Simulation summary

Q: What does PBE0-D3(BJ) on r2SCAN+rVV10 geometries give for one He atom in amorphous La2Si2O7 (at one cell's lowest site, centred 2.43 Å from the nearest atom of the undisturbed glass, closest contact He to O 2.54 Å) (remark: not checked against measurements; a learned potential made the glass)?
A: The solution energy (from the free gas, negative if bound) is 0.10 eV.

Q: What does r²SCAN give for Sb on C's site in W2C [P-31m] (the lowest of the inequivalent sites, rich limits set by the pure elements or spontaneous vacancies, ignoring other compounds) (remark: not checked against measurements)?
A: The solution energy (W-rich, Sb from bulk Sb) is 7.34 eV and the solution energy (C-rich, Sb from bulk Sb) is 7.43 eV.

Q: What does r2SCAN+rVV10 on rescaled r2SCAN geometries give for one O atom captured by the C monovacancy in ZrC [Fm-3m] (O next to 6 Zr, including the vacancy's formation, O taken from O2 gas, removed C referred to the pure element) (remark: not checked against measurements)?
A: The solution energy (without zero-point energy) is -4.82 eV and the solution energy (with zero-point energy from r2SCAN) is -4.80 eV.

Task: estimate the PBEsol on r2SCAN geometries result for Pt-site Na in Al2Pt [Fm-3m] (rich limits set by the pure elements or spontaneous vacancies, ignoring other compounds) (remark: not checked against measurements).
Answer: solution energy (Pt-rich, Na from bulk Na) 4.41 eV and solution energy (Al-rich, Na from bulk Na) 1.81 eV